Computed values

At the r2SCAN+rVV10 level, Br on S's site in free-standing monolayer 2H-WS2 (remark: such values missed their lab check) shows a (0/+1) CTL above the VBM of 1.27 eV, a (0/+1) CTL below the CBM of 0.70 eV, a defect level ε(+1/0) with respect to the vacuum level of -4.68 eV, a (-1/0) CTL above the VBM of 2.14 eV, a (-1/0) CTL below the CBM of -0.16 eV and a defect level ε(0/-1) with respect to the vacuum level of -3.82 eV. According to r2SCAN with HSE06 band edges, Al-site Fe (Fe_{Al}) in YAl3N4 (Cm) (alloy with ordered site occupancy, 2a crystallographic site with 4 adjacent nitrogen atoms, 1.96 Å away on average) (remark: less sure for a partly filled d or f shell; a charge may not be stable; the carriers may be the host's own; the host's gap may be too narrow; this method missed its lab check) has a (+2/+3) CTL above the VBM of 0.06 eV and a (+2/+3) CTL below the CBM of 3.65 eV. According to rev-vdW-DF2, Sn_Mo in free-standing monolayer 2H-MoSe2 (remark: such values missed their lab check) has a (0/+1) CTL above the VBM of 0.05 eV, a (0/+1) CTL below the CBM of 1.44 eV, a defect level ε(+1/0) with respect to the vacuum level of -5.48 eV, a (-1/0) CTL above the VBM of 0.78 eV, a (-1/0) CTL below the CBM of 0.71 eV and a defect level ε(0/-1) with respect to the vacuum level of -4.75 eV. At the r2SCAN with HSE06 band edges level, interstitial F (F_{i}) in WO3 (P2_1/c) (remark: a lower state may be missing; a charge may not be stable; the host's gap is unsure; the carriers probably lie mostly on the host's atoms) shows a (+1/+2) CTL above the VBM of 1.61 eV and a (+1/+2) CTL below the CBM of 1.50 eV. According to DD-r2SCAN, O on C's site in C (Fd-3m) (in its lowest form at each charge) (remark: the spin is unsure) has a (0/+1) CTL above the VBM of 2.10 eV, a pressure dependence of the (+1/0) level above E_V, d(E_T − E_V)/dP of 10 meV/GPa and a d[E_C − ε(+1/0)]/dP of -4 meV/GPa. According to r²SCAN, the vacancy-P pair (V_{C}–P_{Si}) in 4H-SiC (energetically preferred configuration in each charge state) (remark: its two charges lie on unlike sites or axes; not checked against measurements) has a (0/+1) CTL above the VBM of 1.73 eV, a pressure dependence of the (+1/0) level above E_V, d(E_T − E_V)/dP of -2 meV/GPa and a d[E_C − ε(+1/0)]/dP of 4 meV/GPa. According to HSE, O-site B (B_{O}) in HfO2 (Pca2_1) (Wyckoff 4a site, coordinated by 3 Hf and 1 O, mean neighbour distance 2.21 Å) (remark: the host's gap may be too narrow) has a (-3/-1) CTL above the VBM of 4.66 eV and a (-3/-1) CTL below the CBM of 1.41 eV. At the DD-r2SCAN level, the vacancy-Li pair (V_{N}–Li_{Ga}) in hexagonal GaN (total magnetic moment 1 μB for q = 0 and 0 μB for q = -1, metastable configuration at q = -1) (remark: one charge is never the lowest (negative U)) shows a (-1/0) CTL above the VBM of 1.50 eV and a (-1/0) CTL below the CBM of 2.19 eV. According to HSE, the vacancy-Al pair (V_{O}–Al_{Sn}) in rutile SnO2 (P4_2/mnm) (energetically preferred configuration in each charge state) (remark: its two charges lie on unlike sites or axes; not checked against measurements) has a (+1/+2) CTL above the VBM of 0.08 eV, a pressure dependence of the (+2/+1) level above E_V, d(E_T − E_V)/dP of -9 meV/GPa and a d[E_C − ε(+2/+1)]/dP of 64 meV/GPa. According to HSE, an oxygen divacancy (V_{O}–V_{O}) in ordered Hf0.5Zr0.5O2 (Pc) (ordered alloy, ground-state structure in each charge state) (remark: the pair may not be bound; its two charges lie on unlike sites or axes; not checked against measurements) has a (+2/+4) CTL above the VBM of 3.71 eV. At the HSE level, interstitial Cd (Cd_{i}) in diamond cubic Si (Fd-3m) (total magnetic moment 1 μB for q = +1 and 0 μB for q = 0, metastable configuration at q = 0) (remark: one charge is never the lowest (negative U)) shows a (0/+1) CTL above the VBM of 0.91 eV and a (0/+1) CTL below the CBM of 0.23 eV. At the HSE level, a Si monovacancy (V_{Si}) in zinc-blende Si0.5Ge0.5 (F-43m) (chemically ordered alloy, total spin moment of 2 μ_B in the -2 charge state and 1 μ_B in the -3 charge state) (remark: the spin is unsure) shows a (-3/-2) CTL above the VBM of 1.06 eV and a (-3/-2) CTL below the CBM of 0.03 eV.